[r²SCAN+SOC] WMo (010) in #38, 4.4 Å film: electron work function = 4.53 eV
[r²SCAN] HfTiNbPd (110) in #99, 9.2 Å film: electron work function = 4.21 eV
[PBEsol] ZrPdAg (11-20) in #194, 9.4 Å film: electron work function = 4.14 eV
[r²SCAN+SOC] Ta4VGe3 in I4/mcm, (101) surface, 11.1 Å film: electron work function = 4.25 eV
[LDA] V11Cr (010) in #65, 18.8 Å film: electron work function = 5.19 eV
[HSE06] Pd7Cu5 (100) in #12, 7.2 Å film (remark: doubtful: the cells may differ in a second way, such as a distortion that only some of them made, so their differences needn't come from the stated change): electron work function = 4.81 eV
[r²SCAN] Ba2IrPdIn4 (010) in #38, 9.0 Å film: electron work function = 3.27 eV
[HSE06] Zr2C in R-3m, (11-20) surface, 8.3 Å film: electron work function = 3.00 eV
[r²SCAN] BaBi3 (111) in #221, 11.7 Å film: electron work function = 3.13 eV
[HSE06] L12 Pt3Al (311), 7.0 Å film: electron work function = 5.16 eV
[HSE06] Pt3Zn2 (0001) in #166, 10.6 Å film (remark: doubtful): electron work function = 5.05 eV
[SOGGA] HfTaTi2Se8 in #12, isolated sheet, 2 layers: electron work function = 5.06 eV
[PBEsol] ZrRhCuIn in F-43m, (110) surface, 9.1 Å film: electron work function = 4.04 eV
[SCAN+rVV10] Zr4TaS10 in #12, isolated sheet, 1 layer: electron work function = 5.37 eV
[HSE06] LaIrIn2 (001) in #63, 12.2 Å film: electron work function = 3.79 eV
[LDA] PbSnTe2 (11-20) in #166, 6.7 Å film: electron work function = 4.48 eV
[SG4] LaCu2 (100) in #141, 11.9 Å film: electron work function = 3.08 eV
[TM] Nb3WSe8, isolated sheet: electron work function = 5.49 eV
[HSE12s] BaMgAg (100) in #129, 7.0 Å film: electron work function = 2.74 eV
[PBEsol] MgTaIrZn (110) in #216, 4.4 Å film (remark: doubtful): electron work function = 4.08 eV
[HSE06] PdNi2P, (010) slab, about 8 Å thick (on the ordered crystal's own axes), with Li for the outermost Pd: electron work function = 3.40 eV
[HSE06] AuBi, (001) film, about 12 Å thick, with Ag for the outermost Au: electron work function = 4.43 eV
[HISS] YAu2Ga2 in P4/nmm, (100) surface, 4.3 Å film (remark: doubtful: the cells may differ in a second way, such as a distortion that only some of them made, so their differences needn't come from the stated change): electron work function = 4.16 eV
[HSE06] Sc2Pd3Sn2 (11-20) in #160, 11.3 Å film: electron work function = 3.98 eV